Calculated properties

Calculations on Hf6CdBi2 [P-62m] with DFT-r2SCAN yield a density of states within about 0.2 eV of the Fermi energy of 0.509 states/eV per atom.

Calculations on PtAuAg2 [R-3m] (-2.4% uniaxial strain along [0001]) with DFT-r2SCAN yield a density of states within about 0.2 eV of the Fermi energy of 0.328 states/eV per atom, a mean magnitude of the group velocity on the Fermi surface of 9.923 10⁵ m/s and a σ (uniaxial, tension positive) of -3.693 GPa.

With DFT-r2SCAN, we obtain for rock-salt hafnium mononitride a density of states within about 0.2 eV of the Fermi energy of 0.293 states/eV per atom and a mean magnitude of the group velocity on the Fermi surface of 11.21 10⁵ m/s.

Calculations on K₂UBr₆ [Fm3̄m] with LDA+U (remark: doubtful) yield a density of states within about 0.2 eV of the Fermi energy of 0.912 states/eV per atom and a spin polarization near EF of 100 %.